Simulation summary

an unsupported 4-cation-layer (010) slab cleaved from ferroelectric o-Hf0.5Zr0.5O2 (Pca21) (both faces modified, each with 2 × (2 F replacing one O) per 27 Å² cell, Hf and Zr occupying alternate planes, polar along c) was studied in r²SCAN on r²SCAN+rVV10 geometries (remark: not checked against measurements; the bare film is only metastable; it may have no barrier to the lower form; only metastable), where its energy change from the bare film (per O replaced by 2 F, taking up HF and giving off H2O, negative if favorable) equals -2.530 eV. an unsupported 8-cation-layer (011) slab cleaved from ferroelectric o-ZrO2 (Pca21) (bulk P along [001], HCl surface density of 3 per 38 Å² on each of the two faces) was studied in r²SCAN on r²SCAN+rVV10 geometries (remark: not checked against measurements; includes the effect of the field from its faces' net charge; the bare film is only metastable; it may have no barrier to the lower form; only metastable), where its energy change from the bare film (per HCl taken up, negative if favorable) equals -1.403 eV.